Formula & System & Method & Remark & E_TS − E(gas-phase reactant) [eV] \\
\hline
step CH3CH2OH* → CH3CHOH* + H* on hfac-precovered Ru(0001) (1.3 hfac/nm²) & 1.59 nm² cell, hfac: hexafluoroacetylacetonate & RPBE//rev-vdW-DF2 & any barrier to entering the layer is left out & 0.71 \\